We ran r2SCAN+SOC on Sc5SeS5 in P-1 and found that its density of electronic states g(E) within roughly 0.4 eV on either side of the Fermi level is 0.376 states/eV per atom.
We ran r2SCAN on a Mn substitutional on Mg in Mg2FeO4 in I41/amd (1/8 substitution) and found that its density of electronic states g(E) within roughly 0.4 eV on either side of the Fermi level is 0.286 states/eV per atom, its spin polarisation in the vicinity of the Fermi level is 99.96 %, its total magnetic moment per cell is 21 Bohr magnetons and its largest local magnetic moment (spin contribution) is 3.712 Bohr magnetons.
When the neutral Rh vacancy in Sr2LaRh in Cm (36 atoms per supercell) is calculated with r2SCAN, the density of electronic states g(E) within roughly 0.4 eV on either side of the Fermi level is 0.852 states/eV per atom.
We ran PBEsol on neutral interstitial Y in Y2RuPt3Ga4 in P-4m2 (30 atoms per supercell) and found that its density of electronic states g(E) within roughly 0.4 eV on either side of the Fermi level is 0.454 states/eV per atom.
We ran HSE06 on Y2Rh5P2 in P4/mmm and found that its density of electronic states g(E) within roughly 0.4 eV on either side of the Fermi level is 0.333 states/eV per atom.
When TiAuIn2 in P4/mmm is calculated with HISS, the density of electronic states g(E) within roughly 0.4 eV on either side of the Fermi level is 0.449 states/eV per atom.
When Ta2Mo5C3N4 in P-6m2 is calculated with LDA, the density of electronic states g(E) within roughly 0.4 eV on either side of the Fermi level is 0.422 states/eV per atom.
We ran HSE12s on a Pb substitutional on Ga in UGa3 in Pm-3m (1/24 substitution) and found that its density of electronic states g(E) within roughly 0.4 eV on either side of the Fermi level is 0.314 states/eV per atom, its total magnetic moment per cell is 0.000 Bohr magnetons and its largest local magnetic moment (spin contribution) is 2.332 Bohr magnetons.